W3MoSSe7 [No. 8], Mo_W[0] defect (next to 6 Se), 24-site supercell, all Δμ = 0 relative to the elemental phases by SCAN (remark: doubtful: it includes the strain energy of another functional's geometry) → defect formation energy -0.51 eV
HfTa4Nb2C7 [No. 12], v_C[0] defect (next to 2 Hf, 1 Nb and 3 Ta), 28-site supercell, all Δμ = 0 relative to the elemental phases by PET-OMat-S (machine-learned potential) → defect formation energy 0.52 eV
Sr3GeSe4 [Pmn21], neutral O interstitial, 32-atom cell, from the pure elements by r2SCAN → defect formation energy -1.53 eV
ScInAl2N4 [No. 156], v_In[0] defect, 32-site supercell, all Δμ = 0 relative to the elemental phases by SevenNet-0 (machine-learned potential) → defect formation energy 4.96 eV
YSc5InN7 [No. 8], Li_i[0] defect, 28-site supercell, all Δμ = 0 relative to the elemental phases by HSE06 (remark: doubtful: it includes the strain energy of another functional's geometry) → defect formation energy 2.67 eV
Au12Ag3Cu [P4/mmm], neutral Cu-on-Ag antisite (site 1 of 2), 32-atom cell, from the pure elements by PET-OMAD-S (machine-learned potential) → defect formation energy 0.13 eV
In7GaP6Sb2 [No. 8], v_P[0] defect (site 4 of 4), 32-site supercell, all Δμ = 0 relative to the elemental phases by PBEsol → defect formation energy 2.27 eV
TiNb3C2N2 [No. 160], v_N[0] defect (next to 3 Nb and 3 Ti), 32-site supercell, all Δμ = 0 relative to the elemental phases by HSE06 (remark: doubtful: it includes the strain energy of another functional's geometry) → defect formation energy 1.74 eV
In2GaAlAs4 [No. 160], Ga_Al[0] defect, 32-site supercell, all Δμ = 0 relative to the elemental phases by r2SCAN → defect formation energy 0.37 eV
ZrIrGa5 [No. 123], Ir_Ga[0] defect (12-fold site), 28-site supercell, all Δμ = 0 relative to the elemental phases by PET-OMat-S (machine-learned potential) → defect formation energy -1.32 eV
ScZnCrO4 [No. 74], v_Sc[0] defect, 28-site supercell, all Δμ = 0 relative to the elemental phases by r²SCAN+rVV10 → defect formation energy 10.47 eV
ZrNi5Si [No. 123], Si_i[0] defect, 28-site supercell, all Δμ = 0 relative to the elemental phases by MACE-MPA-0 (machine-learned potential) → defect formation energy -1.34 eV
Cs2IrOCl5 [No. 63], v_Ir[0] defect, 36-site supercell, all Δμ = 0 relative to the elemental phases by PET-OMat-S (machine-learned potential) → defect formation energy 4.42 eV
HfZrSSe3 [No. 10], v_Zr[0] defect (next to 2 S and 4 Se), 24-site supercell, all Δμ = 0 relative to the elemental phases by LDA (remark: doubtful: it includes the strain energy of another functional's geometry) → defect formation energy 7.33 eV
La2Cu3PtGe4 [No. 115], v_La[0] defect, 30-site supercell, all Δμ = 0 relative to the elemental phases by HSE06 (remark: doubtful: it includes the strain energy of another functional's geometry) → defect formation energy 5.08 eV
manganese(II) tungstate [No. 63], O_i[0] defect, 36-site supercell, all Δμ = 0 relative to the elemental phases by HSE06 (remark: not the ground state) → defect formation energy 0.67 eV